{"formula": "gas-phase negative ion formation via e⁻ + InClBr2 → InClBr + Br⁻", "xc": "B2GP-PLYP-D3(BJ)//ωB97X-D3(BJ)", "remark": "not checked against measurements", "thermochemical threshold energy at 0 K [eV]": -0.10}
{"formula": "gas-phase ion-pair process e + N2F2 → NF⁺ + NF⁻ + e", "case": "parent molecule: difluorodiazene", "xc": "ωB97M-V//ωB97X-D3(BJ)", "remark": "not checked against measurements", "thermochemical threshold energy at 0 K [eV]": 15.89}
{"formula": "surface-hydroxylated m-HfO2(-111) (2.3 OH_t and 2.3 OH_br per nm²)", "case": "Cl atom (bonded to Si, and to Hf of the surface; one of 3 alike) of intact adsorbed Si2Cl6, adsorbate coverage of 0.76 per nm²", "xc": "PBEsol ΔSCF on r2SCAN+rVV10 geometries", "remark": "its lab check passed, but had no case like this; partly dissociated, with a bond stretched by over 18%; at best metastable, as a reacted form is lower", "core-level Cl 2p3/2 binding energy (from the vacuum level of the adsorbate-free surface, calibrated to one measured line) [eV]": 203.59}
{"formula": "gas-phase dissociative ionization e⁻ + MoO2Cl2(NHMe2) → MoOCl2(NHMe2)⁺ + O + 2 e⁻", "xc": "B2GP-PLYP-D3(BJ)//ωB97X-D3(BJ)", "remark": "not checked against measurements", "thermochemical threshold energy at 0 K [eV]": 13.01}
{"formula": "Ni2Al3", "sg": "P-3m1", "case": "(10-11) surface, outer planes as cut: Ni/Ni/Al/Al2 at depths of 0.0/0.1/1.4/1.5 Å, axes: 4.0 × 4.0 × 4.9 Å", "xc": "RPBE//rev-vdW-DF2", "remark": "not checked against measurements", "surface energy (at mid-range chemical potentials) [J/m²]": 2.58}
{"formula": "LaNiSi", "sg": "I41md", "case": "r2SCAN structure", "xc": "HSE06 + Boltzmann transport with a constant mean free path", "remark": "the same calculation in r2SCAN missed its lab check; a component's sign depends on the scattering that is assumed", "ordinary weak-field Hall coefficient at 295 K (negative if electron-like) (field along a) [×10⁻¹⁰ m³/C]": 2.95, "ordinary weak-field Hall coefficient at 295 K (negative if electron-like) (field along c) [×10⁻¹⁰ m³/C]": 0.702, "ordinary weak-field Hall coefficient at 295 K (negative if electron-like) (averaged over directions) [×10⁻¹⁰ m³/C]": 2.20}
{"formula": "amorphous In-Ga mixed oxide with a molar In-to-Ga ratio of 3:1", "case": "O atom (bonded to 2 In and 1 Ga at 1.81 to 2.18 Å), quenched sample no. 1, free of defects", "xc": "r2SCAN with semicore states", "remark": "such values missed their lab check; a learned potential made the glass; the sign means little, as η is near 1", "quadrupole coupling C_Q of ¹⁷O [MHz]": 4.63}
{"formula": "Ru (0001), bare", "case": "reaction Si(nBu)(OH)3 → C4H11O3Si* + H* (by O-H scission; Si(nBu)(OH)3 = butyltrihydroxysilane), supercell area of 1.01 nm²", "xc": "rev-vdW-DF2//r2SCAN+rVV10", "remark": "not checked against measurements", "reaction energy (from the separated reactants to the adsorbed products, with the surface annealed) [eV]": -2.09}
{"formula": "rutile TiO2 with 1 Ti replaced by Y and 1 O by F in a supercell of 8 formula units", "case": "clamped single-domain crystal at 0 K, lowest-energy atomic arrangement found, optimized at zero stress, space group Cm, referred to ideal rutile axes a ≤ b", "xc": "PBEsol", "remark": "the same calculation in r2SCAN+rVV10 missed its lab check; undoped rutile TiO2 comes out much too soft", "mean static permittivity": 61.1, "static permittivity along a": 61.0, "static permittivity along b": 61.0, "static permittivity along c": 61.2}
{"formula": "α-AlF3(01-12) at the pentacoordinated surface site", "case": "ligand transfer F* + TiCl4 → Cl* + TiFCl3, which hands Cl to a top Al atom (originally bonded to 5 F), cell area 1.92 nm²", "xc": "RPBE//r2SCAN+rVV10", "remark": "not checked against measurements; the ligand ends on another atom", "reaction energy (from the separated reactants to the separated products) [eV]": 0.17, "desorption energy of the gaseous product [eV]": -1.06}
{"formula": "180-degree domain wall lying in (010) in ferroelectric Pca21 Hf0.964La0.018Ta0.018O2", "case": "tetragonal distortion pattern reversed across the wall, polar layers aligned, Pbca-like at the wall, single random configuration of 168 sites", "xc": "r2SCAN+rVV10", "mean bond length of Hf (inside a domain) [Å]": 2.146, "mean bond length of La (inside a domain) [Å]": 2.382, "mean bond length of Ta (inside a domain) [Å]": 2.069, "mean bond length of Hf (at the wall) [Å]": 2.145}
{"formula": "tetragonal (P42/nmc) Hf0.5Zr0.5O2 with Ca on 6.25% of the cation sites and compensating vacancies on 3.12% of the O sites", "case": "clamped to the polar phase's (111) plane at 0% biaxial strain, in its own lowest orientation, one quasi-random Hf15Zr15Ca2O62 cell", "xc": "LDA", "remark": "not checked against measurements; the tetragonal cell is distorted, and is tetragonal only on average", "mean optical permittivity": 5.22}
{"formula": "SrPt3Al2", "sg": "P6/mmm", "case": "r2SCAN structure", "xc": "PBEsol + Boltzmann transport with a constant mean free path", "remark": "not checked against measurements", "transverse orbital magnetoresistance Δρ/ρ (averaged over three axes, with field times mean free path at 100 T nm) [%]": 2.7, "transverse orbital magnetoresistance Δρ/ρ (averaged over three axes, with field times mean free path at 1000 T nm) [%]": 61, "longitudinal orbital magnetoresistance Δρ/ρ (averaged over three axes, with field times mean free path at 100 T nm) [%]": 1.3, "longitudinal orbital magnetoresistance Δρ/ρ (averaged over three axes, with field times mean free path at 1000 T nm) [%]": 25}
{"formula": "step in which adsorbed CH2CHCHCH2O and adsorbed O react to give adsorbed CH2CHCHCHO and adsorbed OH on Rh(111)", "xc": "harmonic transition-state theory on optB88-vdW//rev-vdW-DF2", "remark": "the same calculation in rev-vdW-DF2 missed its lab check on barriers; a lower path, on which other bonds change too, may exist; only an estimate, as no saddle converged", "log10 of the forward rate constant in s⁻¹ (200 °C, per site at unit coverages)": 1.2, "log10 of the forward rate constant in s⁻¹ (300 °C, per site at unit coverages)": 3.3, "log10 of the forward rate constant in s⁻¹ (400 °C, per site at unit coverages)": 4.9, "log10 of the backward rate constant in s⁻¹ (300 °C, per site at unit coverages)": 0.3}
{"formula": "gas-phase reaction BHCl2 → BHCl + Cl", "xc": "optB88-vdW//PBE0-D3(BJ)", "remark": "not checked against measurements", "reaction enthalpy at 298 K [kJ/mol]": 496.6}
{"formula": "diamond (carbon)", "case": "substitutional vanadium, q = -1, 2 unpaired spins, without phonon-carrier scattering", "xc": "r2SCAN + T-matrix and Boltzmann transport", "remark": "this method missed its lab check on dopants that give free carriers; leaves out scattering by the defect's spin or reorientation", "lattice thermal conductivity at 300 K (1e17 defects/cm³) [W/(m K)]": 2320, "lattice thermal conductivity at 300 K (1e18 defects/cm³) [W/(m K)]": 2160, "lattice thermal conductivity at 300 K (1e19 defects/cm³) [W/(m K)]": 1480, "lattice thermal conductivity at 300 K (1e20 defects/cm³) [W/(m K)]": 546}